DFT results

Formula, System, Method, Average distance from gold to the coordinated amino nitrogen [Å], Number of hydrogen bonds accepted from the solute by outer-shell water molecules, Number of hydrogen bonds accepted from outer-sphere water molecules
aqueous [Au(NH2OH)2]⁺, "linear, singlet, ligand bound by 2 amine N, protonated at O on N ×2; ligand, in any protonation state: hydroxylamine", B3LYP-D4/C-PCM with 12 explicit outer waters, 2.062, 5, 2